rhombohedral LAO in No. 167, substitutional nitrogen on the oxygen site, net spin 1 μB at charge +4 and 0 μB at charge +3 by HISS (remark: it has rearranged away from the named sites; such values missed their lab check) => vertical emission energy if radiative (electron capture at charge +4) 3.38 eV, vertical photoionization energy (hole release from charge +4) 2.77 eV